When a surface Mo atom (bonded to H and 10 Mo, and to Si of the adsorbate; 0.1 Å above the adsorbate-free surface's top heavy atom; one of 3 alike) beside reacted SiH3(NiPr2) (split into C6H16NSi (on Mo) and H (on Mo)) on bare (110)-oriented molybdenum surface (surface coverage 0.89 nm⁻²) is calculated with PBEsol ΔSCF on r2SCAN+rVV10 geometries (remark: its lab check passed, but had no case like this; other products may be lower), the core-level Mo 3d5/2 binding energy (from the Fermi level, calibrated to one measured line) is 227.64 eV and the core-level Mo 3d5/2 binding-energy shift (relative to the substrate's own line) is -0.25 eV. When a Mo atom (in C8H20MoN3; bonded to 3 N, and to O of the surface) of the adsorbed product of the step O-Mo(NtBu)2(NMe2)* + NH3 → O-Mo(NtBu)2(NH2)* + HNMe2 (earlier: Mo(NtBu)2(NMe2)2 binds at O-H and loses NMe2 as HNMe2) on α-cristobalite SiO2(101) surface with 4.9 single silanol groups per nm² (surface coverage 0.61 nm⁻²) is calculated with PBEsol ΔSCF on r2SCAN+rVV10 geometries (remark: its lab check passed, but had no case like this; its calibration, in a metal, may not carry over; the product may have lower forms; less sure for a transition metal in a compound), the core-level Mo 3d5/2 binding energy (from the vacuum level of the adsorbate-free surface, calibrated to one measured line) is 236.14 eV. When a Mo atom (in F5Mo; bonded to 5 F, and to 2 O of the surface) of reacted MoF6 (split into F5Mo (on Hf and O) and F (on Hf)) on HfO2(-111) (monoclinic, clean surface) (surface coverage 0.76 nm⁻²) is calculated with PBEsol ΔSCF on r2SCAN+rVV10 geometries (remark: its lab check passed, but had no case like this; its calibration, in a metal, may not carry over; other products may be lower; less sure, as electrons probably drifted into a level that the hole pulls down; functionals disagree widely; less sure for a transition metal in a compound), the core-level Mo 3d5/2 binding energy (from the vacuum level of the adsorbate-free surface, calibrated to one measured line) is 239.08 eV.